Computed values

When AlCr2ScS6 (space group R3, no. 146) is calculated with r2SCAN, the lattice constant a is 6.133 Å and the unit cell dimension c is 16.69 Å.